DFT results

compound & symmetry & system & functional & remark & result \\
\hline
chalcopyrite copper gallium telluride & - & -3% strain applied along the [110] axis & r²SCAN & - & strain energy per atom 6.185 meV atom⁻¹; uniaxial stress σ (positive in tension) -2.446 GPa \\
Ga2MnNi3 & P-3m1 & under biaxial strain of +1.5% in the (0001) plane, other dimensions fixed & HSE & doubtful & strain energy per atom 6.155 meV atom⁻¹; mean biaxial stress (tension positive) 5.211 GPa \\
CaIrO3-type magnesium metagermanate & - & +1% isotropic strain within the (010) plane & rMS-RPBEl & - & strain energy per atom 1.487 meV atom⁻¹; mean biaxial stress (tension positive) 3.852 GPa \\
ordered Ge0.375Si0.625 & R3m & +0.8% strain applied along the [0001] axis & GFN1-xTB (tight binding) & - & strain energy per atom 0.583 meV atom⁻¹; uniaxial stress σ (positive in tension) 1.021 GPa \\
Br4CsGeRb & I4mm & under biaxial strain of +2% in the (110) plane, other dimensions fixed & r²SCAN+D3(BJ)-ATM & - & strain energy per atom 3.747 meV atom⁻¹; mean biaxial stress (tension positive) 0.758 GPa \\
Se2Te & R-3m & under biaxial strain of +3% in the (0001) plane, other dimensions fixed & CHGNet 0.3.0+D3(BJ) (machine-learned potential) & doubtful: it relaxed to a cell whose proportions differ from the given one's by over 8% & strain energy per atom 7.918 meV atom⁻¹; mean biaxial stress (tension positive) 1.444 GPa \\
Se5Zr & Cmcm & -2.4% strain applied along the [001] axis & r²SCAN+D3(BJ) & - & strain energy per atom 3.593 meV atom⁻¹; uniaxial stress σ (positive in tension) -1.859 GPa \\
ordered Ge0.25Si0.75 & P3m1 & under biaxial strain of +2.4% in the (0001) plane, other dimensions fixed & WC & - & strain energy per atom 15.88 meV atom⁻¹; mean biaxial stress (tension positive) 4.881 GPa \\
cubic BAs & F-43m & +5.4% shear strain between [110] and [001] & GGA-PBEsol & - & strain energy per atom 18.46 meV atom⁻¹; shearing stress 8.028 GPa \\
ordered Ba0.5Sr0.5Pb2Te3 & C2/m & -3.6% strain applied along the [010] axis & rev-vdW-DF2 & - & strain energy per atom 6.156 meV atom⁻¹; uniaxial stress σ (positive in tension) -1.435 GPa \\
Ca6O2Se3 & C2/m & +1% isotropic strain within the (001) plane & vdW-DF2 & - & strain energy per atom 1.089 meV atom⁻¹; mean biaxial stress (tension positive) 0.465 GPa \\
ordered Mg0.25Hg0.25Zn0.5Se & P-4m2 & -3% isotropic strain within the (001) plane & PBEsol+D3(BJ) & - & strain energy per atom 8.146 meV atom⁻¹; mean biaxial stress (tension positive) -1.854 GPa \\
ordered Ba0.25Ca0.75Ge2 & R32 & -4.5% [0001] uniaxial strain, lateral dimensions fixed & GGA-PBEsol & - & strain energy per atom 15.58 meV atom⁻¹; uniaxial stress σ (positive in tension) -4.817 GPa \\
CdPb2SnTe4 & P4mm & under biaxial strain of -2.4% in the (110) plane, other dimensions fixed & PET-OMAD-S (machine-learned potential) & - & strain energy per atom 15.00 meV atom⁻¹; mean biaxial stress (tension positive) -3.445 GPa \\
zinc-blende BP & F-43m & +4.5% shear strain between [110] and [001] & GGA-PBEsol & - & strain energy per atom 13.73 meV atom⁻¹; shearing stress 8.464 GPa \\
Cs2TiBr5I & I4mm & -1% biaxial strain in the (110) plane & GGA-PBEsol & - & strain energy per atom 0.381 meV atom⁻¹; mean biaxial stress (tension positive) -0.182 GPa \\